When the MgZn<sub>7</sub>Se<sub>8</sub> (110) surface [No. 216] (terminated by MgZn<sub>3</sub>Se<sub>4</sub> over Zn<sub>4</sub>Se<sub>4</sub> and, on the other side, terminated by Zn<sub>4</sub>Se<sub>4</sub> over MgZn<sub>3</sub>Se<sub>4</sub>) is calculated with r2SCAN meta-GGA, the mean surface energy γ is 0.43 J m⁻² and the tensile surface stress averaged over both faces and all in-plane directions is 0.3 N/m.
When Ge vacancy in Ge5Si11 [Cm] (site 2a at 0.87 0 0.06) is calculated with r2SCAN with HSE06 band edges, the acceptor ionization energy (0/−) is 0.57 eV, the E<sub>CBM</sub> - E(0/−) is 0.48 eV, the E(−/2−) - E<sub>VBM</sub> is 0.93 eV and the E<sub>CBM</sub> - E(−/2−) is 0.12 eV.
When a N monovacancy in GaAl<sub>3</sub>N<sub>4</sub> [No. 215] is calculated with r2SCAN with HSE06 band edges, the E(3+/2+) - E<sub>VBM</sub> is 0.59 eV, the E<sub>CBM</sub> - E(3+/2+) is 4.04 eV, the E(2+/+) - E<sub>VBM</sub> is 0.89 eV, the E<sub>CBM</sub> - E(2+/+) is 3.74 eV, the E(+/0) - E<sub>VBM</sub> is 3.90 eV and the donor ionization energy (+/0) is 0.73 eV.
We ran r2SCAN meta-GGA on the (110) surface of Sr2Cu2O5 [Pbam] (ending in O over Cu) and found that its Δz of surface O (positive away from the slab center) is 0.09 Å.